DFT results

One impact of a neutral 5 eV Cl atom on pristine Cu(111) (normal incidence, aim line 0.71 Å off one topmost Cu and 1.90 Å off a second topmost Cu, 0 K) was studied in r²SCAN molecular dynamics (remark: one trajectory, not a mean), where its largest depth attained by Cl along the inward normal from the uppermost host atom (negative above it) equals -1.27 Å and its minimum projectile–Cu distance along the trajectory equals 1.60 Å.